InBaO$_2$Cl in #99 | r²SCAN | mass density: 4.98 g/cm^3 | decomposition energy (negative if stable): 200 meV per atom | E$_{coh}$ per atom: 4.50 eV per atom
Sc10GaO9 in R-3m | GGA-PBE | mass density: 4.58 g/cm^3 | decomposition energy (negative if stable): 79 meV per atom | E$_{coh}$ per atom: 6.25 eV per atom | density of states at the Fermi level: 0.42 per eV per atom
Al$_4$NiSc in #63 | r²SCAN | magnetic moment: 0.00 μB per atom
AlAu$_4$ in #128 | r²SCAN | magnetic moment: 0.00 μB per atom
Al$_2$MgS$_4$ in #82 | r²SCAN | mass density: 2.21 g/cm^3 | decomposition energy (negative if stable): -24 meV per atom
Ac$_2$BaO$_4$ in #122 | HSE | calculated VBM–CBM gap: 5.03 eV
ordered Lu$_2$W$_{1.5}$Mo$_{1.5}$O$_{12}$ in #5 | r²SCAN | mass density: 7.25 g/cm^3 | decomposition energy (negative if stable): 4 meV per atom | E$_{coh}$ per atom: 6.48 eV per atom
Y2Th5O13 in P1, compare: mixture | LDA | DFT-LDA atomic volume: 14.34 Å^3/atom | E$_f$ (LDA): -4.114 eV per atom